Calculated properties

| Formula | System | Method | Remark | Work function shift ΔΦ on coating [eV] |
|---|---|---|---|---|
| unmodified copper (100) | ordered monolayer of the carboxylic acid C9H18O2 (R-COOH → RCOO* + ½ H2, R = octyl), molecules packed at 4.51 per nm², 2 to a cell | BEEF-vdW on rev-vdW-DF2 geometries | this kind of calculation missed its lab check; such changes were mostly too negative | -0.81 |